Calculated properties

Crystal & Symmetry & System & Method & Result \\
\hline
UCo2Ni2In & Pm & - & SevenNet-0 (machine-learned potential) & shear modulus (Hill average) 26.25 GPa; Young's modulus (Hill average) 74.53 GPa; highest zone-centre vibration of the computed cell 297.6 cm⁻¹; energy relative to the Imm2 order -4.604 meV/atom; Poisson's ratio (Hill average) 0.420; longitudinal speed of sound in a polycrystal 4.055 km/s \\
Mg2La2Sb2C & I4/mmm & - & MACE-MPA-0 (machine-learned potential) & shear modulus (Hill average) 37.96 GPa; Young's modulus (Hill average) 94.55 GPa; elastic constant C11 111.3 GPa; elastic constant C12 59.72 GPa; elastic constant C13 26.69 GPa; elastic constant C33 111.9 GPa \\
Ni2Co7 & Immm & - & PET-OMat-S (machine-learned potential) & shear modulus (Hill average) 97.79 GPa; Young's modulus (Hill average) 246.2 GPa; Poisson's ratio (Hill average) 0.259; longitudinal speed of sound in a polycrystal 5.767 km/s; transverse speed of sound in a polycrystal 3.291 km/s; elastic Debye temperature 492.2 K \\
La2STeH2 & P-3m1 & - & DFT (PBEsol) & shear modulus (Hill average) 51.29 GPa; Young's modulus (Hill average) 125.7 GPa; elastic constant C11 148.4 GPa; elastic constant C12 41.37 GPa; elastic constant C13 47.10 GPa \\
RbAuTeSe2 & C2/c & keeping the CsAuTeSe2 lattice & PET-OMat-S+D3(BJ) (machine-learned potential) & shear modulus (Hill average) 7.65 GPa; Young's modulus (Hill average) 19.08 GPa; Poisson's ratio (Hill average) 0.247; longitudinal speed of sound in a polycrystal 1.980 km/s; transverse speed of sound in a polycrystal 1.147 km/s; elastic Debye temperature 118.8 K \\
TiCo6Al6 & Immm & - & PET-OMat-S (machine-learned potential) & shear modulus (Hill average) 62.73 GPa; Young's modulus (Hill average) 163.9 GPa; Poisson's ratio (Hill average) 0.306; longitudinal speed of sound in a polycrystal 6.350 km/s; transverse speed of sound in a polycrystal 3.354 km/s; elastic Debye temperature 475.9 K \\
InAl3As3Sb & Amm2 & - & SevenNet-l3i5 (machine-learned potential) & shear modulus (Hill average) 24.52 GPa; Young's modulus (Hill average) 64.45 GPa; Poisson's ratio (Hill average) 0.314; Vickers hardness (empirical estimate) 3.702 GPa; longitudinal speed of sound in a polycrystal 4.655 km/s; transverse speed of sound in a polycrystal 2.422 km/s \\
Zn4HgO5 & I4/m & - & SevenNet-0 (machine-learned potential) & shear modulus (Hill average) 33.65 GPa; Young's modulus (Hill average) 92.68 GPa; elastic constant C11 143.5 GPa; elastic constant C12 99.28 GPa; elastic constant C13 160.1 GPa; elastic constant C33 261.0 GPa \\